| Compound | System | Method | Remark | Lattice thermal conductivity suppression (1 − κL/κL,0) at 300 K [%] | Extra thermal resistivity at T = 300 K [m K/kW] |
|---|---|---|---|---|---|
| 4H-SiC | copper on the silicon site, 4H phase, 1×10²⁰ cm⁻³ defects on Si h sites, charge state -2, 1 unpaired spin each, without free-carrier scattering, orientationally averaged | PBEsol (partly with r2SCAN force constants) + T-matrix and Boltzmann transport | the same calculation in r2SCAN missed its lab check on dopants that give free carriers; the defect's scattering is probably a little low; leaves out scattering by the defect's spin or reorientation; rough, as its electronic state depends on the k-points; sensitive to a small gap between the defect's levels | 67 | 4.8 |